DFT results

| Formula | Symmetry | Case | Method | Remark | Density of states within about 0.4 eV of the Fermi level [states/eV per atom] |
|---|---|---|---|---|---|
| Sn2S2SeTe | P3m1, No. 156 | - | PW91 | - | 0.263 |
| Mo4AlCrN6 | R3 | - | DFT (PBEsol) | - | 0.392 |
| VB2 | Cmmm, No. 65 | - | optB86b-vdW | - | 0.387 |
| WTa | Cmmm, No. 65 | - | DFT (PBEsol) | - | 0.730 |
| CsCl-type LiPd | Pm-3m | Pt substituting for Pd, 1 in 16 | DFT (r2SCAN) | - | 0.306 |
| CSi3 | P3m1, No. 156 | neutral Vac(C) center, 36-atom cell | LAK | - | 0.112 |
| TaHf4S6Te4 | P-3m1, No. 164 | neutral S(i) center, 45-atom cell | r²SCAN+D3(BJ) | - | 0.388 |
| SnMgSb2 | R3m, No. 160 | neutral Vac(Sn) center, 28-atom cell | DFT (PBEsol) | - | 0.258 |
| NbWS4 | P-6m2 | Br substituting for S (next to 3 Nb), 1 in 16 | DFT (LDA) | - | 0.276 |
| Pd3CaO4 | Pm-3n, No. 223 | - | RPBE | - | 0.191 |
| Cu3Au-type LiAu3 | - | - | revPBE | doubtful | 0.248 |
| Cr3Si-type AlNb3 | - | Zn(Al) center, 25% Zn | LDA (VWN) | - | 1.264 |